First-principles data

| Compound | Symmetry | Case | Method | Remark | Defect formation enthalpy ΔH_f [eV] |
|---|---|---|---|---|---|
| Y5Rh2Pd | Fmmm | neutral rhodium interstitial, pure-element reservoirs, 32-atom supercell | HSE06 hybrid DFT | doubtful: it includes the strain energy of another functional's geometry | -0.84 |